First-principles data

Li2MgNiF6 (R3)
functional: r2SCAN+U
effective density of valence states at 300 K: 1.9e+21 per cm³
distance to the next valence band of its spin: 0.00 eV
distance to the valence top of the other spin: 0.24 eV

Na4MnNp3N8 (P-1)
functional: DFT-r2SCAN
effective density of valence states at 300 K: 6.1e+19 per cm³
distance to the next valence band of its spin: 0.53 eV
distance to the valence top of the other spin: 0.79 eV